- zinc-blende GaP, (Mg_{Ga} + O_{P}) complex, charge -2, Cs symmetry, local vibrational mode: the highest of 4: HSE06 at r2SCAN's lattice harmonic wavenumber (64-site cell, one k-point) 561 cm-1
- a shorted capacitor of wurtzite Al0.67Sc0.33N (0001) between Ti-ended TiN(111) electrodes, 8 cation planes thick, ordered alloy with zigzag chains of the rarer cation, rock-salt TiN strained to fit the film, abrupt single-domain model, polarized from bottom to top, with one N vacancy in the layer of cation plane 6 from the bottom, one per 55 Å², neutral cell: PBEsol on r2SCAN+rVV10 geometries (remark: not checked against measurements; the electrode is strained by up to 5.6%) vacancy formation energy (relative to N2 at 0 K, uncorrected) 4.15 eV
- splitting of adsorbed Si2Cl6 into adsorbed SiCl2SiCl3 and one chlorine adatom on Si-terminated Mo3Si(110) with silicon predeposited at an areal density of 8.9 atoms/nm², 1.35 nm² surface supercell: RPBE//rev-vdW-DF2 (remark: the saddle is mainly another motion than the bond's breaking) energy of the transition state relative to the gas-phase reactant 1.23 eV
- amorphous oxide of In and Ga in the atomic ratio 3:1, In atom (with a share of the trapped electrons; neighbours O at 2.18, 2.24, 2.29 and 2.33 Å; nearest metal In at 3.00 Å; 2.67 Å from the defect) at an O vacancy holding one H (charge -1; as H on metal; the missing O was bonded to 3 In and 1 Ga; nearest metals In at 2.1 Å, In at 2.2 Å, Ga at 2.5 Å, In at 2.7 Å and In at 3.6 Å): LAK on r2SCAN geometries (remark: such values missed their lab check, which had only other elements; a learned potential made the glass; it may ionize in a larger cell; metals trap two of the electrons, and in HSE06 such forms are almost never as stable as charge +1; the sign means little, as η is near 1) quadrupole coupling C_Q of ¹¹⁵In -158 MHz, field-gradient asymmetry η 0.88
- α-Al2O3, (Hf_{Al} + V_{Al}) complex, charge -1, spin 1/2, about C1 symmetry, nucleus: Hf with 6 O at 1.89 to 2.23 Å, part of the defect, 7.06 Å from the atom with the most spin: DD-PBE0 on HSE06 geometries (remark: the isotropic part lacks core polarization) isotropic ¹⁷⁷Hf hyperfine coupling a -0.04 MHz, axial ¹⁷⁷Hf hyperfine coupling b (A∥ = a + 2b) 0.02 MHz
- bare TiN(100), surface N atom (bonded to 5 Ti, and to C of the adsorbate; 0.1 Å below the adsorbate-free surface's top heavy atom) beside intact adsorbed CF, coverage 0.86 per nm²: r2SCAN on r2SCAN+rVV10 geometries (remark: at best metastable, as a reacted form is lower) Bader charge of N (ground state) -1.69 e, Bader charge of N (with the core hole, counting its charge) -1.44 e
- gaseous SF5Cl, name: chloropentafluorosulfur: G0W0@ωB97X-D3(BJ)//ωB97X-D3(BJ) (remark: not checked against measurements) binding energy of occupied level 10 (counted from the highest, with levels of like energy grouped) 21.3 eV, binding energy of occupied level 11 (counted from the highest, with levels of like energy grouped) 22.0 eV, binding energy of occupied level 12 (counted from the highest, with levels of like energy grouped) 25.5 eV, binding energy of occupied level 13 (counted from the highest, with levels of like energy grouped) 28.1 eV, binding energy of occupied level 14 (counted from the highest, with levels of like energy grouped) 38.7 eV, binding energy of occupied level 15 (counted from the highest, with levels of like energy grouped) 39.7 eV
- amorphous In-Ga-Zn oxide (In:Ga:Zn = 3:1:2), In atom (bonded to 4 O and 1 H; to 5 O without the defect; 2.16 Å from the defect) at an O vacancy holding one H (charge -1; as H on metal; the missing O was bonded to 3 In; nearest metals In at 1.9 Å, In at 2.2 Å, In at 2.2 Å, Zn at 3.5 Å and Zn at 3.5 Å): LAK on r2SCAN geometries (remark: such values missed their lab check, which had only other elements; a learned potential made the glass; it may ionize in a larger cell; metals trap two of the electrons, and in HSE06 such forms are almost never as stable as charge +1; includes a lasting rearrangement of the glass; the sign means little, as η is near 1) quadrupole coupling C_Q of ¹¹⁵In -146 MHz
- the reaction Ni(EtCp)2* → Ni(cyclo[C(CHCH3)CHCHCHCH])(EtCp)* + H* on Al/Ni-terminated NiAl(110) precovered with 11.0 H per nm², 1.64 nm² cell: RPBE//rev-vdW-DF2 energy of the transition state relative to the gas-phase reactant 1.70 eV, energy of the transition state less that on the clean surface, both relative to the gas 0.30 eV
- the aqueous cleavage of the Si-Ge bond of SiH2(GeH3)-GeH3 (a cluster model of SiGe) by OH⁻, no further explicit waters, etchant at 1 mol/L, associative path: ωB97M-V/SMD//B3LYP-D4 (remark: this method missed its lab check; with so few waters the separated reactants lie too high, so the etchant seems too reactive) Gibbs energy of the reactant complex relative to the separated reactants (25 °C) 15.6 kJ/mol, Gibbs energy of the first transition state relative to the separated reactants (Si-O forms, 25 °C) 27.4 kJ/mol, Gibbs energy of the first intermediate relative to the separated reactants (adduct, 25 °C) -15.3 kJ/mol, Gibbs energy of the second transition state relative to the separated reactants (Si-Ge breaks, 25 °C) -13.3 kJ/mol, Gibbs energy of the second intermediate relative to the separated reactants (with the bond broken and a new group on the center, 25 °C) -49.8 kJ/mol, Gibbs energy of the third transition state relative to the separated reactants (H transfer, 25 °C) -24.3 kJ/mol
- amorphous In-Zn oxide (In:Zn = 1:5), H atom (of a hydroxyl; nearest O at 0.993 and 1.67 Å; its O has Zn at 1.97 Å (which has 4 O), Zn at 2.09 Å (4 O), Zn at 2.22 Å (5 O)) at interstitial H (charge +1; as a hydroxyl; nearest metals Zn at 2.3 Å, Zn at 2.4 Å, Zn at 2.5 Å, Zn at 2.5 Å and Zn at 2.8 Å): DFT-r2SCAN (remark: such values missed their lab check, which had only other elements; a learned potential made the glass) quadrupole coupling C_Q of ²H 0.208 MHz, field-gradient asymmetry η 0.06
- amorphous phase of In-Ga-Zn-O with 2:3:1 cation stoichiometry, In atom (bonded to 6 O at 2.09 to 2.33 Å), defect-free, melt-quenched sample 8: LAK on r2SCAN geometries (remark: such values missed their lab check, which had only other elements; a learned potential made the glass) quadrupole coupling C_Q of ¹¹⁵In 125 MHz
- amorphous phase of In-Ga-Zn-O with 2:1:2 cation stoichiometry, O atom (bonded to 1 In, 1 Ga and 2 Zn at 1.95 to 2.10 Å), defect-free, melt-quenched sample 7: r2SCAN with semicore states (remark: such values missed their lab check; a learned potential made the glass) quadrupole coupling C_Q of ¹⁷O 2.38 MHz
- tetragonal (P42/nmc) phase of Hf0.5Zr0.5O2 doped with Mg on 6.25% of cation sites, with 3.12% of the O sites vacant for charge compensation, polar-phase (001) in-plane lattice, ε∥ = +2%, this phase in its lowest-energy epitaxial orientation, single quasirandom Hf15Zr15Mg2O62 supercell: HSE06 on r2SCAN+rVV10 geometries (remark: the same calculation in r2SCAN+rVV10 missed its lab check; the tetragonal cell is distorted, and is tetragonal only on average) energy relative to the polar Pca21 film 15.3 meV per formula unit
- reactant complex of the gas-phase reaction HfCp2Cl2 + SiH(OSiH3)3 → HfHCpCl2 + Si(OSiH3)3(cyclo[CHCHCHCHCH]), singlet; second reactant: a molecular model of a hydride; surface modeled: silica: ωB97X-D3(BJ) Hf-C distance (bond that the reaction breaks) 2.48 Å, Hf-C Mayer bond order (bond that the reaction breaks) 1.86, Si-H distance (bond that the reaction breaks) 1.47 Å, Si-H Mayer bond order (bond that the reaction breaks) 0.95, Hf-H distance (bond that the reaction forms) 3.75 Å, Hf-H Mayer bond order (bond that the reaction forms) 0.00
- gas-phase oxidative addition Cu(hfac) + NH3 → CuH(hfac)(NH2), hfac: hexafluoroacetylacetonate: ωB97X-D3(BJ) (remark: a species has a lower, rearranged form; a species is a high-lying triplet, not what would really form) Hirshfeld charge on the Cu in the product 0.49 e